First-principles data

rev-vdW-DF2 run on (101)-oriented alpha-cristobalite SiO2 with 4.9 Q3 Si-OH surface sites per nm², band of the O-H stretch of OH bonded to Si (one mode per cell) at the reacting site before the step O-SiMe3* + SiCl4 → O-SiCl3* + SiMe3Cl (earlier: SiMe3(NMe2) binds at O-H and loses NMe2 as HNMe2), 1.6 nm² cell (remark: not checked against measurements) finished: IR band intensity per simulation cell (electric field along the surface normal) = 30 km/mol